Calculated properties

[ωB97X-D3(BJ)] vapor-phase protolysis RhCp(CO)2 + CH3CH2OH → Rh(CH3CH2O)(CO)2 + C5H6: ΔS_r(T = 298 K, P = 1 bar) = 1.1 J/(mol K), change in zero-point energy on reaction = -7.5 kJ mol⁻¹